r²SCAN gives Rb2KPbF8 in P2/m a m$_{e}$* of 15.00 m_e.

r2SCAN+rVV10 predicts that Mg(NO$_{3}$)$_{2}$·2H$_{2}$O in P2$_{1}$/c, No. 14 has a m$_{e}$* of 4.50 m_e.